crystal, space group, system, functional, remark, result
Mo4IrRhCo2, P4/nmm, 2 + 2 superlattice, GGA-PBEsol, -, B_0 299 GPa
WNiRh intermetallic, C2/m, 2/2 superlattice, GGA-PBEsol, -, calculated band gap 0.00 eV
Ti2Si (titanium silicide), I4/mcm, -, HSE03, -, V/N 15.3 Å^3/atom
ordered InSe0.5S0.5, P4/mmm, 1/1 superlattice, SG4, -, density of electronic states g(E) within roughly 0.4 eV on either side of the Fermi level 0.428 states/eV per atom
Sc2Co3Ir3B4 (scandium cobalt iridium boride), P6/mmm, 2/2 superlattice, GGA-PBEsol, -, theoretical density 10.65 g cm⁻³; average nearest-neighbor distance ⟨d_NN⟩ 2.227 Å; a-axis lattice constant 5.194 Å; cell length c 11.83 Å; mean Ir–neighbor distance (4 nearest neighbors) 2.192 Å; mean Co–neighbor distance (4 nearest neighbors) 2.024 Å
Li2LaYCu4P4, P-3m1, 2 + 2 superlattice, AM05, -, enthalpy of formation -0.83 eV/atom
LaYScGaC, Pmmm, 1/1 superlattice, LDA, -, density of electronic states g(E) within roughly 0.4 eV on either side of the Fermi level 0.610 states/eV per atom
CuHg2BS4, I-4, -, r2SCAN+D3(BJ), -, calculated band gap 0.48 eV
RuN2, Pnnm, -, PET-OMat-S (machine-learned potential), -, polycrystalline shear modulus in the Voigt-Reuss-Hill approximation 155.3 GPa; polycrystalline Young's modulus (Hill) 391.5 GPa; Poisson's ratio ν_H in the Hill approximation 0.261; polycrystalline P-wave velocity 7.823 km/s; transverse wave speed c_T in a polycrystalline solid 4.452 km/s; elastic Debye temperature θ_D 705.2 K
V3Cr3Au2 intermetallic, R-3, 2/2 superlattice, OFR2, doubtful: it includes the strain energy of another functional's geometry, enthalpy of formation 0.14 eV/atom
LaFI2, -, "2D sheet, bilayer, one layer rotated by 180°, I directly above La", r2SCAN+D3(BJ), -, calculated band gap 3.08 eV
ordered GeSe0.5Te0.5, -, "2D sheet, 0°-stacked bilayer with Se directly above non-interfacial Ge", HSEsol, doubtful, electron work function 3.38 eV
SnZnSSe, P3m1, -, vdW-DF2, -, calculated band gap 0.98 eV
BaAuSn intermetallic, Pnma, -, r²SCAN, -, V/N 28.8 Å^3/atom
ordered Hf0.5Zr0.5S1.75Te0.25, Cm, -, r2SCAN+D3(BJ), -, density of electronic states g(E) within roughly 0.4 eV on either side of the Fermi level 0.141 states/eV per atom
MoWRhCo intermetallic, Pmmm, 1/1 superlattice, r²SCAN, -, enthalpy of formation 0.02 eV/atom